When the reaction Mo(C6H6)2 → Mo(C6H6)* + C6H6* on clean W(110) (surface cell area 1.13 nm²) is calculated with rev-vdW-DF2//r2SCAN+rVV10 (remark: r2SCAN+rVV10 missed its lab check on barriers; a higher saddle may lie on the way; a structure isn't fully relaxed; crowded by its periodic images), the transition-state level, with the zero of energy at the separated reactants is -3.12 eV.
When the reaction [C4H11N]* + MoO2Cl2 → [C4H11N]·MoO2Cl2 at a full inhibitor layer of butylamine (bound by BuNH2 → C4H11N*; 1.7 per nm²) on non-crystalline Si<sub>3</sub>N<sub>4</sub> with 4.3 surface NH<sub>2</sub> and 4.3 surface NH per square nanometer (surface cell area 1.16 nm²) is calculated with HSE06-D3(BJ)//r2SCAN+rVV10 (remark: not checked against measurements; an unconfirmed saddle; its edge-sharing tetrahedra may be unusually reactive; one patch of a glass that a learned potential made; the slab has a lower form), the transition-state level, with the zero of energy at the separated reactants is -1.23 eV and the E<sub>a</sub> from the adsorbed state is 0.73 eV.
We ran r2SCAN on r2SCAN+rVV10 geometries on the reaction Hf-O + CH3OH → Hf-OCH3 + H-O of one molecule with one Hf-O bond in amorphous HfO2 (at one 2.17 Å bond picked as typical, with the attacked Hf bonded to 7 O, and the leaving O to 4 Hf at angles of 101°, 106° and 130° to the bond) (remark: barely checked against measurements; a learned potential made the glass; probably about 0.2 eV too low, to judge by coupled cluster on molecules; the search is unsure in glasses with a metal; the attacked bond doesn't fully break; a higher saddle may lie on the way) and found that its transition-state energy relative to the gas-phase molecule and pristine glass is 3.86 eV.
We ran rev-vdW-DF2//r2SCAN+rVV10 on the reaction Ru(dmbd)(CO)3 → Ru(dmbd)(CO)2* + CO* (Ru(dmbd)(CO)3 = tricarbonyl(2,3-dimethylbutadiene)ruthenium) at a full inhibitor layer of ethanol (bound by EtOH → C2H5O* + ½ H2; 6.7 per nm²) on bare TiN(100) (1.78 nm² cell) (remark: not checked against measurements; an unconfirmed saddle) and found that its transition-state level, with the zero of energy at the separated reactants is 1.80 eV, its E<sub>a</sub> from the adsorbed state is 2.17 eV and its shift of the transition-state energy by the inhibitor, inhibited less uninhibited surface, each at its best site is 2.36 eV.
We ran HSE06-D3(BJ)//r2SCAN+rVV10 on the reaction [C2H3O2]* + AlMe3 → Me* + [C2H3O2]AlMe2 (AlMe3 = trimethylaluminium) at a full inhibitor layer of acetic acid (bound by AcOH + OH* → C2H3O2* + H2O; 3.4 per nm²) on OH-terminated amorphous SiO<sub>2</sub> (4.1 OH nm⁻²) (surface cell area 1.45 nm²) (remark: not checked against measurements; from a constrained structure, not a true saddle; one patch of a glass that a learned potential made; the slab has a lower form) and found that its transition-state level, with the zero of energy at the separated reactants is 0.01 eV and its E<sub>a</sub> from the adsorbed state is 1.19 eV.
We ran r2SCAN+rVV10 on the reaction [CH3O3S]* + HfCp(NMe2)3 → NMe2* + [CH3O3S]Hf(C5H5)(NMe2)2* (HfCp(NMe2)3 = (cyclopentadienyl)tris(dimethylamido)hafnium) at a full inhibitor layer of methanesulfonic acid (bound by MeSO3H → CH3SO3* + ½ H2; 5.7 per nm²), less one molecule per cell, on clean Ru(0001) (surface cell area 1.57 nm²) (remark: not checked against measurements; from a constrained structure, not a true saddle) and found that its transition-state level, with the zero of energy at the separated reactants is 2.35 eV and its E<sub>a</sub> from the adsorbed state is 3.07 eV.
We ran HSE06-D3(BJ)//r2SCAN+rVV10 on the reaction Hf(OiPr)4 → Hf(OiPr)3* + OiPr* (Hf(OiPr)4 = tetraisopropoxohafnium) on amorphous Ta2O5 with 4.7 OH per nm² (1.27 nm² cell) (remark: r2SCAN+rVV10 missed its lab check on barriers; crowded by its periodic images; one patch of a glass that a learned potential made; the saddle may be that of another motion; the slab has a lower form) and found that its transition-state level, with the zero of energy at the separated reactants is -2.02 eV.
We ran HSE06-D3(BJ)//r2SCAN+rVV10 on the reaction O-H* + MoO2Cl2 → O-MoO2Cl* + HCl at a full inhibitor layer of (diethylamino)trimethylsilane (bound by SiMe3(NEt2) + H* → SiC3H9* + C4H11N; 2.7 per nm²) on OH-terminated amorphous Al<sub>2</sub>O<sub>3</sub> (7.2 OH nm⁻²) (surface cell area 1.11 nm²) (remark: not checked against measurements; one patch of a glass that a learned potential made; the slab has a lower form) and found that its transition-state level, with the zero of energy at the separated reactants is 0.00 eV, its E<sub>a</sub> from the adsorbed state is 0.67 eV, its final-state energy with products adsorbed, relative to reactants at infinite separation is -0.58 eV and its reaction energy between isolated reactants and isolated products is -0.34 eV.
We ran PBE0-D3(BJ) on r2SCAN+rVV10 geometries on the reaction Si-CH3 + HF → Si-F + CH4 of one molecule with one Si-CH3 bond in organosilicate glass (SiCOH) with one methyl group to three Si (modelled as Si30C10O55H30) (at one 1.83 Å bond picked for a low product, with the attacked Si bonded to 3 O and 1 C, and the leaving C to 3 H and 1 Si at angles of 110°, 111° and 112° to the bond) (remark: barely checked against measurements; the glass is a bond-switching model; probably about 0.2 eV too low, to judge by coupled cluster on molecules) and found that its transition-state energy relative to the gas-phase molecule and pristine glass is 1.45 eV and its energy barrier relative to the most stable pre-reaction complex at the bond is 1.43 eV.
When the reaction Hf-N + NH3 → Hf-NH2 + H-N of one molecule with one Hf-N bond in a-Hf<sub>2</sub>Si<sub>2</sub>O<sub>5</sub>N<sub>2</sub> (one representative reaction site, 2 Å bond, target Hf linked to 5 O and 1 N, leaving-group N linked to 2 Si and 1 Hf at 100° and 139° to that bond) is calculated with r2SCAN on r2SCAN+rVV10 geometries (remark: barely checked against measurements; a learned potential made the glass; other bonds change too; probably about 0.2 eV too low, to judge by coupled cluster on molecules; the search is unsure in glasses with a metal; the attacked bond doesn't fully break; a higher saddle may lie on the way), the transition-state energy relative to the gas-phase molecule and pristine glass is 2.02 eV.
When the reaction [C4H10O3P]* + Ru(dmbd)(CO)3 → [C4H10O3P]Ru(dmbd)(CO)2* + CO (Ru(dmbd)(CO)3 = tricarbonyl(2,3-dimethylbutadiene)ruthenium) at a full inhibitor layer of butylphosphonic acid (bound by BuPO3H2 → PC4H10O3* + ½ H2; 5.4 per nm²), less one molecule per cell, on clean Cu(111) (surface cell area 1.48 nm²) is calculated with r2SCAN+rVV10 (remark: not checked against measurements; from a constrained structure, not a true saddle; the reference layer relaxed to a lower form), the transition-state level, with the zero of energy at the separated reactants is 2.97 eV and the E<sub>a</sub> from the adsorbed state is 3.47 eV.
When the reaction O-[C3H9Si]* + HfCl4 → O-HfCl3* + [C3H9Si]Cl at a full inhibitor layer of (dimethylamino)trimethylsilane (bound by SiMe3(NMe2) + H* → SiC3H9* + C2H7N; 2.7 per nm²) on amorphous MoO<sub>3</sub> with 4.1 OH/nm² (model of the native oxide on Mo) (surface cell area 1.46 nm²) is calculated with ωB97M-V//r2SCAN+rVV10 (remark: not checked against measurements; an unconfirmed saddle; one patch of a glass that a learned potential made), the transition-state level, with the zero of energy at the separated reactants is 0.49 eV and the E<sub>a</sub> from the adsorbed state is 1.58 eV.
When the reaction MoCp2H2 → C10H11Mo* + H* (by C-H scission; MoCp2H2 = bis(cyclopentadienyl)dihydridomolybdenum) at a full inhibitor layer of acetic acid (bound by AcOH → C2H3O* + O* + ½ H2; 3.9 per nm²), less one molecule per cell, on clean Mo(110) (surface cell area 1.54 nm²) is calculated with rev-vdW-DF2//r2SCAN+rVV10 (remark: not checked against measurements; the inhibitors move aside, over an unknown barrier), the transition-state level, with the zero of energy at the separated reactants is 0.54 eV, the E<sub>a</sub> from the adsorbed state is 1.53 eV and the shift of the transition-state energy by the inhibitor, inhibited less uninhibited surface, each at its best site is 3.30 eV.